DFT results

Task: estimate the r2SCAN+rVV10 with HSE06 band edges result for a Ga vacancy defect (Vac_Ga) in AgZnGaTe3 (Cm, monoclinic) (remark: further charges may be stable).
Answer: unpaired electrons (charge -2) 1 and unpaired electrons (charge -3) 0.00

Q: What does r2SCAN with HSE06 band edges give for N incorporated on the O sublattice (N_O) in weberite-type Y3TaO7 (C2221, orthorhombic) (Wyckoff 4b, (x, y, z) = (0, 0.43, 0.25))?
A: The unpaired electrons (charge +3) is 0.00, the unpaired electrons (charge +2) is 1, the unpaired electrons (charge +1) is 0.00 and the unpaired electrons (charge -1) is 0.00.